First-principles data

Task: estimate the r²SCAN result for Be diffusion in bulk Rh (remark: this method missed its lab check).
Answer: activation energy including any defect formation 3.01 eV